Simulation summary

formula	symmetry	system	method	E_vac − E_VBM [eV]
SrMn2F6	P-31m	(10-11) facet, film 3.5 angstroms in thickness	HSE06	6.52
SrO2	-	slab cut parallel to the (100) plane, approximately 10 Å thick	rMS-RPBEl	3.86
CsBH4	-	slab cut parallel to the (001) plane, around 14 Å in thickness, indices relative to the ordered structure's axes	BLYP	6.18
Rb2Cu2ZrS4	C2/m	(010) surface, 5.7 Å film	r2SCAN+rVV10	3.21
Be3ZnCd2Se3Te3	P31m	(10-10) facet, film 18.3 angstroms in thickness	PBEsol+D3(BJ)	5.37
NaO2Br	P21/c	(010) facet, film 5.7 angstroms in thickness	r2SCAN	4.80
AgSnCl3	R-3	(10-10) surface, 4.1 Å film	r2SCAN	6.45
Ca2V2O7	C2/m	(110) facet, film 16.7 angstroms in thickness	HSE06	7.83
BSe	R3m	2D slab, layer number N = 1	HISS	6.43
BaWN3	C2/m	(110) facet, film 14.9 angstroms in thickness	mBEEF	2.73
Ga3AlPSb3	P3m1	(11-20) facet, film 8.4 angstroms in thickness	HSE06	5.24
LaSeF	P63/mmc	(11-20) facet, film 4.2 angstroms in thickness	PBEsol	5.89
VSnS4	P2/c	2D slab, layer number N = 1	rVV10	6.04
TiGeO4	P21/c	(001) facet, film 4.9 angstroms in thickness	r2SCAN	7.37
Sr2YSbO6	R-3	(11-20) facet, film 5.9 angstroms in thickness	HISS	6.82
LuHOSe	P21/m	(010) facet, film 5.8 angstroms in thickness	TASK	4.89